Simulation summary

Q: What does r2SCAN ΔSCF on r2SCAN+rVV10 geometries give for an O atom (bonded to N) of intact adsorbed NO on clean Cu(111) surface (adsorption density 1.14 nm⁻²) (remark: not checked against measurements)?
A: The O 1s binding energy shift relative to O bonded to 2 H in gas-phase H2O, with the work function of the adsorbate-free surface added is -4.54 eV, the initial-state component of the O 1s XPS chemical shift with respect to O coordinated by 2 H in gaseous H2O, after addition of the adsorbate-free substrate's work function is 2.21 eV and the core-hole screening part of ΔEB(O 1s) relative to O coordinated by 2 H in H2O(g), with the adsorbate-free work function Φ added is -6.75 eV.

Q: What does r2SCAN ΔSCF give for an O atom (of a hydroxyl; neighbours Zn at 1.95 Å (which has 4 O), Zn at 2.13 Å (4 O), In at 2.22 Å (6 O); H at 0.996 Å; 1.0 Å from the defect) at interstitial H (charge -1; as a hydroxyl; nearest metals Zn at 2.3 Å, Zn at 2.4 Å, In at 2.5 Å, Ga at 2.6 Å and Ga at 2.8 Å) in amorphous In-Ga-Zn oxide (In:Ga:Zn = 1:1:2) (remark: a learned potential made the glass; it may ionize in a larger cell; metals trap two of the electrons, and in HSE06 such forms are almost never as stable as charge +1; without the cell's charged background, about 0.2 eV higher per unit of positive charge)?
A: The O 1s core-level shift (CLS) from the mean O binding energy in the pristine film is 0.71 eV.

Task: estimate the HSE06 ΔSCF result for an O atom (bonded to 1 Si at 1.63 Å and 1 Hf at 1.97 Å with an angle of 137°; bonded to the added Hf; 2.4 Å into the amorphous SiO2 from the interface) at interstitial Hf (charge +2; 1.0 Å into the amorphous SiO2 from the interface) in a stack of m-HfO2(001) on a-SiO2 (remark: atoms' shifts narrowly missed their lab check; one small model of the interface; includes a wider rearrangement of the stack; atoms move off their sites).
Answer: O 1s core-level shift relative to the same atom in the defect-free structure -0.56 eV

Q: What does PBEsol ΔSCF on HSE06 geometries give for an O atom (bonded to 3 Si at 1.75 to 1.82 Å; 4.6 Å from the defect's centre; 4.4 Å into the amorphous SiO2 from the interface at the Ga face (0001) of GaN) at an O vacancy (charge +2; 3.6 Å into the amorphous SiO2 from the interface at the Ga face (0001) of GaN) in a stack of SiO2/GaN structure with polar interfaces (remark: atoms' shifts narrowly missed their lab check; one small model of the interface; atoms move off their sites)?
A: The O 1s core-level shift relative to the same atom in the defect-free structure is 2.82 eV, the O 1s ΔBE, initial-state part (with defect minus without, same atom) is 3.17 eV and the screening part of the defect-induced O 1s core-level shift (same atom, with vs. without the defect) is -0.35 eV.

Task: estimate the HSE06 ΔSCF on r2SCAN+rVV10 geometries result for an O atom (bonded to C and Hf) of intact adsorbed Hf(OMe)4 on hydroxylated monoclinic HfO2(-111), with 2.3 terminal OH and 2.3 bridging OH per nm² (coverage 0.76 per nm²) (remark: not checked against measurements; a bond of the surface opens).
Answer: change in oxygen 1s binding energy from that of oxygen bonded to carbon and hafnium in hafnium(IV) methoxide vapour -0.34 eV

Task: estimate the RPBE ΔSCF on r2SCAN+rVV10 geometries result for an O atom (in C2CoNO3; bonded to C; one of 2 alike) of reacted Co(CO)3(NO) (split into C2CoNO3 (on Rh) and CO (on Rh)) on clean Rh(111) surface (adsorption density 1.01 nm⁻²) (remark: not checked against measurements; other products may be lower).
Answer: O 1s core-level shift (CLS) from O bound to C in gas-phase Co(CO)3(NO) after conversion to the vacuum scale by adding the adsorbate-free surface's work function -3.78 eV

Task: estimate the r2SCAN ΔSCF result for a N-for-O substitution next to a H interstitial defect in cubic yttrium(III) oxide (charge 0, atom: O with 4 Y at 2.23 to 2.37 Å, 2.9 Å from the defect) (remark: such values missed their lab check).
Answer: O 1s XPS chemical shift relative to the defect-free host -0.09 eV, initial-state term of ΔEB(O 1s) (defective minus perfect crystal) -0.05 eV and core-hole screening component of the oxygen 1s XPS chemical shift vs. the defect-free crystal -0.04 eV

Q: What does LAK ΔSCF on r2SCAN geometries give for an O atom (neighbours Ga at 1.85 Å (which has 4 O), Ga at 1.88 Å (4 O), In at 2.23 Å (5 O); 2.75 Å from the defect) at interstitial H (charge -1; as H on metal; nearest metals In at 1.7 Å, Ga at 2.7 Å, Zn at 3.0 Å, Zn at 3.3 Å and Ga at 3.5 Å) in amorphous InGaZnO4 of low density (5.24 g/cm³) (remark: not checked against measurements; a learned potential made the glass; usually not the lowest form at this charge; without the cell's charged background, about 0.2 eV higher per unit of positive charge)?
A: The O 1s core-level shift (CLS) from the mean O binding energy in the pristine film is 0.50 eV.

Task: estimate the HSE06 ΔSCF on r2SCAN geometries result for an O atom (of a hydroxyl; neighbours Ga at 1.88 Å (which has 5 O), Ga at 1.95 Å (6 O); H at 1.004 Å; 1.0 Å from the defect) at interstitial H (charge -1; as a hydroxyl; nearest metals Ga at 2.3 Å, Ga at 2.4 Å, In at 2.6 Å, Ga at 2.8 Å and Ga at 3.0 Å) in amorphous indium gallium oxide with an atomic In:Ga ratio of 1:5 (remark: a learned potential made the glass; metals trap two of the electrons, and in HSE06 such forms are almost never as stable as charge +1; without the cell's charged background, about 0.2 eV higher per unit of positive charge).
Answer: O 1s core-level shift (CLS) from the mean O binding energy in the pristine film 0.55 eV

Q: What does PBEsol ΔSCF on r2SCAN geometries give for a Li interstitial defect in monoclinic gallia (charge +1, atom: O with 1 Li at 1.75 Å and 3 Ga at 1.89 to 1.99 Å, 1.8 Å from the defect) (remark: such values missed their lab check)?
A: The ΔEB(O 1s) relative to the same site in the perfect lattice is 0.62 eV and the O 1s binding energy minus its site-averaged value in the defect-free lattice is 0.40 eV.

Q: What does r2SCAN ΔSCF on HSE06 geometries give for an O atom (bonded to 4 Hf at 2.08 to 2.25 Å; 2.2 Å into the amorphous HfO2 from the SiO2/HfO2 interface nearest the channel's lower face) in a stack of HfO2/nitrided SiO2 on Si(001) (remark: atoms' shifts narrowly missed their lab check; one small model of the interface; a final state kept from drawing electrons into an empty level; includes this model's interface dipole)?
A: The O 1s binding energy shift with respect to the average peak position within the amorphous SiO2 on the upper surface of the channel is -0.68 eV.

Task: estimate the LAK ΔSCF on r2SCAN geometries result for an O atom (neighbours Ga at 1.90 Å (which has 4 O), Zn at 2.02 Å (5 O), Zn at 2.07 Å (4 O), Zn at 2.10 Å (5 O); 3.96 Å from the defect) at an O vacancy (charge 0; the missing O was bonded to 1 In, 1 Ga and 1 Zn; nearest metals Ga at 1.4 Å, Zn at 1.5 Å, In at 2.8 Å, Ga at 3.3 Å and Zn at 3.5 Å) in amorphous oxide with a metal composition of In:Ga:Zn = 1:1:4 (remark: not checked against measurements; a learned potential made the glass).
Answer: O 1s core-level shift (CLS) from the mean O binding energy in the pristine film -0.25 eV

Q: What does r2SCAN ΔSCF give for an Al-for-Si substitution next to a vacant N site in sinoite (disilicon dinitride oxide) (charge 0, atom: O with 1 Si at 1.61 Å and 1 Al at 1.67 Å, 1.7 Å from the defect) (remark: such values missed their lab check)?
A: The O 1s XPS chemical shift relative to the defect-free host is -0.64 eV, the initial-state term of ΔEB(O 1s) (defective minus perfect crystal) is -0.53 eV and the core-hole screening component of the oxygen 1s XPS chemical shift vs. the defect-free crystal is -0.11 eV.

Q: What does PBEsol ΔSCF on r2SCAN+rVV10 geometries give for an O atom (bonded to H and C, and to Al of the surface) of intact adsorbed MeOH on amorphous Al2O3 with 7.2 OH per nm² (coverage 0.90 per nm²) (remark: not checked against measurements; one small patch, and a learned potential made the glass; the surface is metastable, as it has a lower form)?
A: The O 1s BE shift from O bonded to H and C in methanol vapor is 0.68 eV.

Task: estimate the PBEsol ΔSCF on r2SCAN geometries result for antisite Si on the N sublattice next to an O interstitial defect in beta-trisilicon tetranitride (charge -1, on the N site with 3 Si at 1.73 to 1.74 Å, atom: O with 2 Si at 1.64 to 1.81 Å, part of the defect) (remark: such values missed their lab check).
Answer: O 1s core-level binding energy shift relative to substitutional O on the N site in charge state +1 -4.57 eV

Task: estimate the r2SCAN ΔSCF result for a Bi-for-Sn substitution in rutile tin(IV) oxide (charge -1, atom: O with 2 Sn at 2.00 to 2.01 Å and 1 Bi at 2.27 Å, 2.3 Å from the defect) (remark: such values missed their lab check).
Answer: O 1s XPS chemical shift relative to the defect-free host -1.02 eV, initial-state term of ΔEB(O 1s) (defective minus perfect crystal) -0.85 eV and core-hole screening component of the oxygen 1s XPS chemical shift vs. the defect-free crystal -0.17 eV